Simulation summary

crystal; space group; case; theory; result
yttrium aluminum silicide Y₂AlSi; Amm2; spin-orbit: if heavy; phonons alone in r²SCAN, at 300 K; "phonon-limited resistivity at 300 K in r2SCAN, with any correction for spin-orbit coupling 37.40 μΩ cm; mean free path of electrons at 300 K in r2SCAN, with any correction for spin-orbit coupling 5.6 nm"
Hf-Zr-Ru compound HfZrRu₂; Fm3̄m; spin-orbit: if heavy; the Boltzmann equation for a metal (on r²SCAN's electron-phonon coupling, with PBEsol's spin-orbit correction); "phonon-limited resistivity at 300 K in r2SCAN, with any correction for spin-orbit coupling 7.13 μΩ cm; phonon-limited resistivity at 300 K along the best direction in r2SCAN, with any correction for spin-orbit coupling 7.13 μΩ cm; ratio of the highest to the lowest resistivity by direction in r2SCAN, with any correction for spin-orbit coupling 1.00; mean free path of electrons at 300 K in r2SCAN, with any correction for spin-orbit coupling 38.1 nm; Drude lifetime of the electrons at 300 K 41.0 fs; resistivity at 300 K of a square wire 8 nm wide in r2SCAN, with any correction for spin-orbit coupling 37.5 μΩ cm"